Computed values

r2SCAN with independent particles and HSE06's gap, at long wavelengths gives LiBiSiO4 in Pnma a Δn(ω→0) in the IPA of 0.051 and a n(0) (IPA) of 1.95.
r²SCAN gives monoclinic Ba3In3N5 in C2/c an incompressibility of 66 GPa.
derived from AMSET without the carriers' screening of phonons (r2SCAN's bands fitted to HSE06's, with spin-orbit coupling), and from the phonons' Boltzmann equation (r2SCAN+rVV10) predicts that Nb2Se9 in P-1 has a maximum n-type thermoelectric figure of merit at 300 K using the computed κL of 0.161.
r²SCAN gives cubic Li13Ag3 in Pm-3m a shear elastic modulus of 7 GPa and a modulus of elasticity of 19 GPa.
r²SCAN gives orthorhombic Sc3SiN in Cmcm a spin polarization of the current (negative for minority spin) of 20 %, a ħω_p (minimum over directions) of 1.84 eV, a largest principal value of the plasma frequency tensor of 5.19 eV, a resistivity scaling figure of merit ρ0 × λ of 17.6 10⁻¹⁶ Ω m², a ρλ along the best axis of 8.7 10⁻¹⁶ Ω m² and a ρ × λ (worst-case axis) of 37.9 10⁻¹⁶ Ω m².
r²SCAN gives orthorhombic CdSiAsP in I2_12_12_1 an enthalpy of formation of -0.24 eV atom⁻¹.
harmonic phonons (r2SCAN+U, with PBEsol+U's Born charges) gives garnet-type Mn3Fe2Ge3O12 a r2SCAN+U frequency of the lowest zone-center optical mode (imaginary reported as negative) of 65 cm^-1, a mean phonon wavenumber at the r²SCAN+U level of 359 cm^-1, a vibrational zero-point energy at the r2SCAN+U level of 66.8 meV atom⁻¹, a maximum phonon frequency ω_max calculated with r²SCAN+U of 835 cm^-1, a r2SCAN+U rms vibrational amplitude of O per Cartesian direction at 0 K of 0.0576 angstrom and a r2SCAN+U mean force constant of O of 232 N/m.
r2SCAN+rVV10 predicts that Ga5SnSb3Te in P1 has a total magnetic moment per atom of 0.00 μB/atom.
HSE06 gives monoclinic Cu3PSe3S in Cm a calculated bandgap energy of 1.48 eV.
r2SCAN+U predicts that tetragonal RaLaMn2O6 in P4/mmm has a density ρ of 7.72 g/cc, a ΔE vs. competing phases of 37 meV atom⁻¹ and an electronic DOS g(EF) of 0.10 per eV per atom.
r²SCAN predicts that tetragonal Ba2NbO4 in I4/mmm has a density ρ of 6.36 g/cc, a ΔE vs. competing phases of 6 meV atom⁻¹, a cohesive energy Ec of 6.15 eV atom⁻¹ and an electronic DOS g(EF) of 0.30 per eV per atom.
Meep, on r2SCAN predicts that pyrochlore iridate Y2Ir2O7 has an extinction ratio of the wire-grid polariser at a wavelength of 365 nm of 5.8 dB and a WGP transmission T (λ = 365 nm) of 87 %.
the Boltzmann equation for a metal (on r2SCAN's electron-phonon coupling, with PBEsol's spin-orbit correction) gives trigonal Sc2HfN3 in P-3m1 a r2SCAN electron mean free path at 300 K, including any spin-orbit correction of 11.7 nm, a resistivity due to phonon scattering at 300 K, calculated with the r2SCAN functional and any correction for spin-orbit interaction of 13.26 μΩ cm, a r2SCAN square-wire resistivity ρ (w = 8 nm, T = 300 K, any SOC correction included) of 28.8 μΩ cm, a Drude momentum relaxation time of electrons at 300 K in r2SCAN, with any spin-orbit coupling correction included of 12.9 fs, a r2SCAN electrical resistivity anisotropy ratio (max/min, including any SOC correction) of 1.38 and an electrical resistivity due to phonon scattering at 300 K in the direction of highest conductivity (r²SCAN plus any spin-orbit coupling correction) of 12.04 μΩ cm.
r2SCAN+rVV10 predicts that monoclinic Ca2RuGe2 in C2/m has an enthalpy of formation of -0.63 eV atom⁻¹.
r2SCAN+U, for one domain at 0 K gives cubic CsBaCoF6 in F-43m an absolute value of the piezoelectric charge constant d33 along the c axis of 0.0 pC/N.
r²SCAN predicts that orthorhombic caesium tellurate(001) in Pnma has an ionization potential (IP) of 5.80 eV.